At the rev-vdW-DF2 level, SiHCl3* dissociating to SiCl3* + H* on Co/Si-terminated CoSi(100) at 1.3 iPr-amd/nm² (1.56 nm² cell, iPr-amd: N,N'-diisopropylacetamidinate) shows a breaking Si-H bond distance at the TS of 1.68 Å, a ν_imag of the transition state (magnitude, slab frozen) of 580 1/cm, a Q_ads^TS (Bader, net) of -0.39 e and a zero-point energy correction to the forward activation energy of -0.12 eV.
At the rev-vdW-DF2 level, the reaction Si3H8* → SiH3SiH2SiH2* + H* on Si-terminated tetragonal WSi2(112) precovered with 14.5 Si per nm² (1.24 nm² cell) (remark: the barrier may be far too high, as the path may not begin at the reactant's lowest pose; the search may have missed a lower arrangement of the layer) shows a breaking Si-H bond distance at the TS of 1.74 Å, a ν_imag of the transition state (magnitude, slab frozen) of 152 1/cm, a Q_ads^TS (Bader, net) of -0.24 e and a zero-point energy correction to the forward activation energy of -0.04 eV.